First-principles data

Task: estimate the GGA-PBEsol result for a (0001)-oriented surface of Br2 Sb1 Sc2 (space group P-3m1, No. 164).
Answer: work function Φ 3.82 eV

Task: estimate the r²SCAN+rVV10 result for a (001)-oriented surface of Nb1 O4 Sr2 (space group I4/mmm, No. 139).
Answer: work function Φ 2.32 eV